Computed values

1. TiIn3 [I4/mmm]: GGA-PBEsol enthalpy of formation -0.11 eV per atom
2. Al₂Cu₂SeTe₃ [C2]: MS2 (remark: doubtful: it includes the strain energy of another functional's geometry) enthalpy of formation -0.41 eV per atom
3. B₆NbV₂ [P6/mmm]: WC enthalpy of formation -0.74 eV per atom
4. HfS [F4̄3m]: MS1 enthalpy of formation -0.72 eV per atom
5. Ba3GaO [Pm-3m]: HSE (remark: doubtful: it includes the strain energy of another functional's geometry) enthalpy of formation -1.20 eV per atom
6. As₃Be₃H₃MgZn₂ [R3]: PET-OMat-S (machine-learned potential) enthalpy of formation 0.03 eV per atom
7. double perovskite Sr2AlTaO6 [Fm-3m]: GGA-PBEsol enthalpy of formation -3.17 eV per atom
8. AsCaN [P2₁/m]: GGA-PBEsol enthalpy of formation -0.74 eV per atom
9. NbRuTaV [Imma]: r²SCAN enthalpy of formation -0.24 eV per atom
10. H₆LuRh [R3̄m]: PBEsol+SOC (remark: doubtful: it includes the strain energy of another functional's geometry) enthalpy of formation -0.39 eV per atom
11. CaGaAlTe4 [P4/nbm]: MS1 enthalpy of formation -0.79 eV per atom
12. N₂SrTa [R3̄m]: r2SCAN+D3(BJ) enthalpy of formation -1.29 eV per atom
13. N₄TaVZr₂ [P3m1]: GGA-PBEsol enthalpy of formation -1.47 eV per atom
14. CZn₂ [P6₃/mmc]: GGA-PBEsol enthalpy of formation 0.96 eV per atom
15. Li₂Na₂P₂Sr [R3̄m]: LDA (remark: doubtful: it includes the strain energy of another functional's geometry) enthalpy of formation -0.73 eV per atom
16. P₂S₆Ti [R3]: rVV10 enthalpy of formation -0.68 eV per atom